[ωB97X-D3(BJ)] transition structure for formation of MoBr₃Cl and BBrCl₂ via gas-phase ligand exchange of MoBr₄ with BCl₃, triplet path, step 2 of 2: imaginary frequency magnitude = 136 cm^-1, sum of Hirshfeld charges on the atoms of the first reactant = 0.09 e, net spin population on the first reactant fragment = 1.94
[LC-ωPBE-D3(BJ)/SMD//B3LYP-D4] aqueous oxidation of the Si(OH)-Si back bond at a corner site of an H-capped Si10 cluster modelling silicon (111), by H₂O₂ with HCl, 3 further explicit waters, etchant at 1 mol/L, its parts already together, multistep oxidation (remark: this method missed its lab check): relative Gibbs energy of the pre-reactive complex (25 °C, separated reactants as zero) = 19.6 kJ mol⁻¹, Gibbs energy of activation for TS1 measured from the separated reactants (Si-O formation and H transfer, 25 °C) = 97.0 kJ mol⁻¹, relative Gibbs energy of the intermediate adduct (25 °C, separated reactants taken as zero) = 90.4 kJ mol⁻¹, Gibbs free energy change from the separate reactants to transition state 2 (Si–O bond formation, Si–Si and O–O bond rupture, H transfer) at 25 °C = 135.5 kJ mol⁻¹, relative Gibbs energy of the post-reaction complex (25 °C, separated reactants as zero) = -483.0 kJ mol⁻¹
[r2SCAN meta-GGA] amorphous InGaZnO_x (In/Ga/Zn molar ratio 2/3/1), Zn atom (bonded to 5 O; 3.60 Å from the defect) at an O vacancy holding one H (charge +1; as H on metal; the missing O was bonded to 1 In and 2 Ga; nearest metals Ga at 1.6 Å, In at 2.5 Å, Ga at 2.8 Å, Ga at 2.8 Å and In at 3.2 Å) (remark: such values missed their lab check; a learned potential made the glass; includes a lasting rearrangement of the glass): ⁶⁷Zn quadrupolar coupling constant C_Q = -22.3 MHz, EFG asymmetry parameter η = 0.66
[optB86b-vdW on r2SCAN geometries] hexagonal Al1 N1 Ti2 (P6₃/mmc, #194), Ga at an interstitial site (remark: not checked against measurements): solution energy of Ga relative to bulk Ga = 1.63 eV
[r2SCAN meta-GGA] Si2N2O (Cmc21), sinoite structure, axes c < b < a, in shear on (001) along [010], other stresses relaxed: change in volume when sheared to 1.4% strain = 0.0 %, change in volume when sheared to 3.5% strain = -0.1 %, change in volume when sheared to 7% strain = -0.2 %, change in volume when sheared to 10.5% strain = -0.5 %, change in volume when sheared to 14% strain = -1.0 %, change in volume when sheared to 17.5% strain = -1.6 %
[r2SCAN on r2SCAN+rVV10 geometries] TiN(100) (clean surface), C atom (in C4H10O3P; bonded to 2 H, C and P) of reacted BuPO3H2 (split into C4H10O3P (on Ti) and H (on Ti)), coverage 0.56 per nm² (remark: other products may be lower; the hole is probably overscreened in this small cell; a charge-transfer final state, so the main line may lie higher): Bader charge of C with the core hole (hole charge included) = -1.39 e, adsorbate's uptake of Bader electrons in response to core ionisation (overstates the charge transfer) = 0.40
[rev-vdW-DF2] the reaction Ti(CH3)2Cp2* → Ti(CH3)2(Cp)* + (Cp)* on Si-terminated C54-TiSi2(111) precovered with 13.2 H per nm², 1.82 nm² cell (remark: this method missed its lab check on clean surfaces' barriers; the layer has a lower arrangement that the search missed; the surface itself rearranges; counts from the reactant's rearranged layer; the top may be too high, as its layer is in a higher form than the reactant's; the search may have missed a lower arrangement of the layer; may include a further rebuilding of the surface; a lower path may have been missed): transition-state energy referenced to the vapor-phase reactant = 1.22 eV
[r2SCAN meta-GGA] layered hexagonal phase of AlN containing calcium at 16.7% and zirconium at 16.7% of the cation sites, constrained to stay flat, clamped to the wurtzite phase's (0001) plane at +3% biaxial strain, one quasi-random Al32Ca8Zr8N48 cell (remark: not checked against measurements): unit-cell edge length a = 3.409 angstrom, c = 4.532 angstrom
[collision-limit rate theory on CCSD(T)//ωB97X-D3(BJ)] gas-phase ligand-exchange reaction Ti(C₂H₅)F₃ + Zn(C₂H₅)₂ → Ti(C₂H₅)₂F₂ + Zn(C₂H₅)F (remark: not checked against measurements; no saddle was found, and the real rate may be far lower): log10 of an upper bound on the high-pressure-limit rate coefficient in cm³ molecule⁻¹ s⁻¹ at 100 °C = -22.8, log10 of an upper bound on the high-pressure-limit rate coefficient in cm³ molecule⁻¹ s⁻¹ at 200 °C = -19.9, log10 of an upper bound on the high-pressure-limit rate coefficient in cm³ molecule⁻¹ s⁻¹ at 300 °C = -18.1, log10 of an upper bound on the high-pressure-limit rate coefficient in cm³ molecule⁻¹ s⁻¹ at 400 °C = -16.8
[rev-vdW-DF2//r2SCAN+rVV10] MoO₂Cl₂ adsorbed on Ge(111)-(1×1)-H with monolayer H termination of the top Ge atoms, coverage 0.80 per nm², intact (remark: not checked against measurements): adsorption energy, defined as E(adsorbate/surface) − E(surface) − E(free adsorbate) = -0.29 eV
[a mean-field microkinetic model on rev-vdW-DF2 (worse than guessing on published processes)] thermal atomic layer deposition of Ni₂Al₃ from Ni(CH₂CHCH₂)₂ followed by AlH(CH₃)₂ on the Al-terminated Ni₂Al₃(10-11) surface, doses: 10 Pa for 2 s then 100 Pa for 10 s, with 5 s purges (remark: this model missed its lab check; growth from the precursor alone may be false; the precursor already loosens a ligand as it lands; the model has no sink for the precursor's carbon, so any that stays limits growth; the cycles deposit an excess of the co-reactant's metal, off the film's composition, with solid C favoured; the co-reactant alone keeps depositing its own metal; not yet steady): net Al growth per cycle at 100 °C = 120 atoms/nm², net Ni growth per cycle at 100 °C = 3.5 atoms/nm²
[ωB97M-V//ωB97X-D3(BJ)] gas-phase proton-transfer reaction TaHI₄ + H₂ → TaH₂I₃ + HI (remark: this method missed its lab check on transition metals' reaction enthalpies): ΔH_rxn at 298 K = 113.1 kJ mol⁻¹, molar Gibbs energy change on reaction at 100 °C and a pressure of 1 bar = 99.6 kJ mol⁻¹, molar Gibbs energy change on reaction at 200 °C and a pressure of 1 bar = 95.7 kJ mol⁻¹, molar Gibbs energy change on reaction at 300 °C and a pressure of 1 bar = 91.9 kJ mol⁻¹, molar Gibbs energy change on reaction at 400 °C and a pressure of 1 bar = 88.1 kJ mol⁻¹
[PBEsol on HSE06 geometries] corundum (Al₂O₃), Tc at the Al position, charge +3, spin 1/2, about C1 symmetry, nucleus: O with 1 Tc at 1.85 Å and 3 Al at 1.93 to 2.13 Å, 1.85 Å from the atom with the most spin: isotropic part of the ¹⁷O hyperfine tensor = -1.66 MHz, A_dip(¹⁷O) (A∥ = A_iso + 2A_dip) = -18.3 MHz, spin-up minus spin-down electron count in the atom's Voronoi cell = 0.110 electrons
[r2SCAN + T-matrix and Boltzmann transport] wurtzite ZnO, Ba at the Zn position, neutral, 1e20 defects/cm³ (remark: this method missed its lab check): average defect scattering rate of 1.5 THz phonons from the force-constant difference alone = 30 ns⁻¹, average defect scattering rate of 2 THz phonons from the force-constant difference alone = 160 ns⁻¹, average defect scattering rate of 3 THz phonons from the force-constant difference alone = 63 ns⁻¹, average defect scattering rate of 4 THz phonons from the force-constant difference alone = 45 ns⁻¹
[RPBE//rev-vdW-DF2] MeCp-precovered Ir(111) (1.9 ligands/nm²) with adsorbed CH₂CH₂OH, 1.61 nm² cell (remark: the same calculation in rev-vdW-DF2 missed its lab check on clean surfaces): formation energy (gas-phase references: CH₄, H₂O, H₂) = 2.79 eV
[rev-vdW-DF2] (0001)-oriented SiC (4H polytype) with one OH bonded to each uppermost silicon atom, band of the bend of OH bonded to Mo and Si (the higher in wavenumber of 2 such; one mode per cell) at the reacting site after the step O-H* + MoO2Cl2 → O-MoO2Cl* + HCl, 1.0 nm² cell (remark: an idealized termination; the product may have lower forms): harmonic normal-mode frequency = 1057 cm^-1
[r2SCAN meta-GGA] hexagonal Re (P6₃/mmc, #194), freestanding 2.9 nm thick membrane with (0001) surface orientation, made, 13 atomic layers (remark: this method missed its lab check on elements' work functions): work function Φ = 4.96 eV
[r2SCAN ΔSCF] amorphous oxide of Ga and Zn in the atomic ratio 1:2, nearest metal to an H on metal at an O vacancy holding two H (charge 0) (remark: not checked against measurements; a learned potential made the glass; some sites include a lasting rearrangement of the glass): Zn 2p core-level shift (CLS) from the mean Zn 2p BE of the defect-free film, maximum across the 7 sites that are Zn = 0.65 eV, 1-standard-deviation spread of the Zn 2p XPS chemical shift over the 7 sites at which that atom is zinc = 0.39 eV
[r2SCAN meta-GGA] cubic SiC (3C, F-43m) with 3.12% of the carbon atoms replaced by sulfur (1.5×10²¹ cm⁻³), periodic array of neutral dopants, at the undoped r2SCAN lattice, no spin-orbit coupling (remark: not checked against measurements): Fermi level position above the CBM (pristine host, same electron density, compensating jellium) = 0.963 eV
[DD-r2SCAN] 2H-AlN, vacancy-Sc pair (v(Al)–Sc(Al)), net spin 2 μB at charge +1 and 3 μB at charge 0, in a metastable form at charge 0 (remark: the spin is unsure; may be a broken-symmetry spin state; the pair isn't bound at some charges; the carrier changes its orbital on the way; such barriers missed their lab check, and real ones can be far lower): classical hole-capture energy barrier from the crossing of the configuration-coordinate curves, initial charge 0 = 0.30 eV, nonradiative hole capture barrier in the Marcus approximation, charge state 0 before capture = 0.39 eV
[rev-vdW-DF2] SiI₃N(CH₃)₂* → SiI₂N(CH₃)₂* + I* on Si/Ti-terminated Ti₅Si₃(0001) (remark: the program warned about an electronic state; it probably has a faster way to split; the saddle is mainly another motion than the bond's breaking): transition-state Si–I bond length for the bond being broken = 2.49 angstrom, ν_imag of the transition state (magnitude, slab frozen) = 84 cm^-1, net Bader charge of the adsorbate at the transition state = -0.23 e, zero-point vibrational energy correction to the forward reaction barrier = 0.00 eV
[RPBE] Hf at the Σ17 (530)[001] symmetric tilt grain boundary in bcc Mo, one solute atom per 0.87 nm² (remark: only its sign in r2SCAN was checked against measurements): change in ideal work of separation per segregant atom, Rice-Wang thermodynamic model, segregant remaining at its as-fractured site (negative if embrittling) = -0.02 eV
[HSE06 ΔSCF on r2SCAN+rVV10 geometries] hydroxyl-terminated bixbyite In₂O₃(111) with 3.4 bridging OH groups per square nanometer, surface O atom (bonded to H and In, and to Hf of the adsorbate; 0.5 Å above the adsorbate-free surface's top heavy atom) beside reacted Hf(NEtMe)4 (turned into C12H33HfN4 (with H from the slab, on O)), coverage 0.56 per nm² (remark: its lab check passed, but had no case like this; other products may be lower): EB(O 1s) (adsorbate-free surface E_vac = 0, calibrated to one experimental line) = 535.86 eV, O 1s CLS relative to the substrate component = 2.04 eV
[PBEsol ΔSCF on HSE06 geometries] coherent epitaxial film of Al₀.₂₅Ga₀.₇₅N on the (0001) surface of GaN, Al atom (bonded to 4 N at 1.87 to 1.91 Å; 2.3 Å from the defect's centre; 0.9 Å into the Al0.25Ga0.75N from the interface at the N face (000-1) of GaN) at interstitial H (charge +1; 2.3 Å into the Al0.25Ga0.75N from the interface at the N face (000-1) of GaN) in a stack (remark: atoms' shifts narrowly missed their lab check; one small model of the interface; the alloy is an ordered stand-in; the frozen core made Al's shifts 12% off in test molecules): Al 2p BE shift vs. the same atom without the defect = 0.34 eV, initial-state part of the defect-induced Al 2p BE shift (same atom, with vs. without the defect) = 0.32 eV, ΔEB^final(Al 2p), screening term only, vs. the same atom without the defect = 0.02 eV
[r2SCAN meta-GGA] MgO (Fm-3m), Sc migration by the vacancy mechanism, path: the lowest for long-range travel, on Mg's site, paired with a vacancy of Mg, charge -1 (remark: not checked against measurements): diffusion energy barrier = 2.99 eV, migration volume (positive if pressure raises the barrier) = 3.9 Å^3, dE_m/dε for in-plane biaxial strain, (001) plane (ε > 0 in tension, min. over orientations) = -159 meV/%, strain derivative of the migration barrier for biaxial strain in the (001) plane (tensile positive), maximum over orientations = -5 meV/%, smallest signed change in migration barrier per unit tensile strain over all orientations, uniaxial stress along [110] = -201 meV/%, (∂Em/∂ε)_max over orientations, uniaxial stress along [110], tension positive = 49 meV/%
[r2SCAN+rVV10] a single Co adatom on Ta(110) with Co in a quarter of its top layer (remark: not checked against measurements; it's partly embedded in the top layer; functionals disagree on its spin; the slab's magnetism may be an artefact; the added element's arrangement is assumed): Ea for hopping along the fast-diffusion direction = 0.975 eV
[RPBE//rev-vdW-DF2] the reaction HfCpCl* → HfCl* + (Cp)* on Si-terminated HfSi(210) (axes b < c < a) (remark: a much lower path may exist): ETS − EIS, with the adsorbed reactant as initial state = 1.92 eV
[HSE06 hybrid DFT] hexagonal GaN, Tc at the Ga position, charge +1, spin 1/2, about Cs symmetry, nucleus: Ga with 4 N at 1.94 to 1.98 Å, 3.26 Å from the atom with the most spin (remark: the isotropic part lacks core polarization): principal value of A(⁶⁹Ga) closest to zero = 42.0 MHz, ⁶⁹Ga A-tensor eigenvalue of intermediate magnitude = 42.7 MHz, gallium-69 hyperfine parameter along the principal axis of strongest coupling = 55.5 MHz
[HSE06 hybrid DFT] cubic ordered Mg₀.₇₅Cd₀.₂₅Te (P-43m, #215), Si at the Te position, an ordered alloy, with the pure elements as reservoirs (remark: not checked against measurements): defect formation energy at mid-gap = 4.39 eV, energetically most favorable charge state, Fermi level halfway between VBM and CBM = 0.00 e, energy of formation for net charge +4 with the electron chemical potential at the VBM = 2.07 eV, energy of formation for net charge +2 with the electron chemical potential at the VBM = 2.64 eV, energy of formation for net charge 0 with the electron chemical potential at the VBM = 4.39 eV, energy of formation for net charge -1 with the electron chemical potential at the VBM = 5.77 eV
[PBEsol ΔSCF on HSE06 geometries] 4H-SiC substrate with its polar faces covered by nitrided SiO₂, N atom (bonded to 3 Si at 1.80 to 1.81 Å; 3.2 Å from the defect's centre; 1.0 Å into the 4H-SiC from the interface at the C face (000-1) of 4H-SiC) at interstitial H (charge -1; 0.2 Å into the amorphous SiO2 from the interface at the C face (000-1) of 4H-SiC) in a stack (remark: atoms' shifts narrowly missed their lab check; one small model of the interface; atoms move off their sites): N 1s BE shift vs. the same atom without the defect = -0.35 eV, initial-state part of the defect-induced N 1s BE shift (same atom, with vs. without the defect) = -0.34 eV, ΔEB^final(N 1s), screening term only, vs. the same atom without the defect = -0.01 eV
[PBE0-D3(BJ)//ωB97X-D3(BJ)] encounter complex for gas-phase conversion of NbI₅ and Al(C₂H₅)₃ into Nb(C₂H₅)I₄ and Al(C₂H₅)₂I by ligand exchange, singlet (remark: not checked against measurements): ΔH_298 with respect to the isolated reactants = -46.7 kJ mol⁻¹
[harmonic transition-state theory on optB88-vdW//rev-vdW-DF2] the reaction CH2* → CH* + H* on Si-terminated TaSi2(10-12) precovered with 15.7 Si per nm², 1.53 nm² cell (remark: the same calculation in rev-vdW-DF2 missed its lab check on clean surfaces' barriers; the layer has a lower arrangement that the search missed; the barrier may be too high, as the path starts above the reactants' lowest state; the surface itself rearranges; the layer is metastable; only an estimate, as no saddle converged): log10 kf(200 °C) in s⁻¹ = -6.4, log10 kf(300 °C) in s⁻¹ = -3.0, log10 kf(400 °C) in s⁻¹ = -0.6